First-principles data

The band of the antisymmetric Si-C stretch of CH3 bonded to Si (mixed with the rock of CH3 bonded to Si; 2 modes per cell) at the reacting site after the step SiHMe3 → SiMe3* + H* on pristine Ir(111) (1.0 nm² surface cell) was studied in rev-vdW-DF2 (remark: such values missed their lab check in r2SCAN+rVV10; the product may have lower forms), where its harmonic freq. (intensity-weighted avg.) equals 655 cm⁻¹.